r2SCAN run on Cs₂TlGaF₆ (R3) finished: ΔE_f = -2.8 eV atom⁻¹
r2SCAN run on Ni₃In₄Ga₃ (Im3̄m) finished: ΔE_f = -0.2 eV atom⁻¹
r2SCAN+rVV10 run on Na₂SrBi₂O₅ (P1) finished: ΔE_f = -1.8 eV atom⁻¹
PBE run on Ta₃C₂N (P6₃/mmc) finished: ΔE_f = -0.8 eV atom⁻¹
r2SCAN run on Cl4O3 (P-1) finished: ΔE_f = 0.1 eV atom⁻¹
HSE06 run on Na2Ni3O6 (C2/m) finished: ΔE_f = -1.2 eV atom⁻¹
r2SCAN run on KVS₂ (I4̄2d) finished: ΔE_f = -1.3 eV atom⁻¹
r2SCAN run on YScPt₂ (P4/mmm) finished: ΔE_f = -1.3 eV atom⁻¹